formula & space group & system & method & remark & magnetization M [Bohr magnetons per atom] & lab value \\
\hline
TaRuCoGa & F-43m, No. 216 & - & SOGGA & - & 0.24 & - \\
ScCr2Ge2 & I4/mmm, No. 139 & - & r2SCAN & - & 0.00 & - \\
FePt3Cu2 & P4/mmm, No. 123 & - & SOGGA & - & 0.66 & - \\
HfVO4 & P-42_1m, No. 113 & - & mBEEF & - & 0.17 & - \\
LiCrS2 & C2/m, No. 12 & - & HSEsol & - & 0.00 & - \\
Fe3Co3Pd2 & P4mm, No. 99 & under 12 GPa pressure & TM & - & 1.75 & - \\
MnNi3 & Pmmn, No. 59 & - & mTASK & - & 1.48 & MnNi3 (phase not stated): saturation moment per atom = 1.02 μB \\
CaRuCoO6 & P-31m, No. 162 & - & HSE06 & doubtful: the cells may be in different spin or electronic states, so their differences needn't come from the stated change & 0.22 & - \\